First-principles data

## Hg₂(AsO₄)F (#15), S atom occupying a F lattice site (S_F)
r²SCAN with HSE06 band edges results
remark: further charges may be stable
unpaired electron count at charge +2: 1
unpaired electron count at charge +1: 0.00
unpaired electron count at charge -1: 0.00

## Sc₂In₄O₉ (#165), Sc interstitial (Scᵢ)
r²SCAN with HSE06 band edges results
remark: further charges may be stable
unpaired electron count at charge +3: 0.00
unpaired electron count at charge +2: 1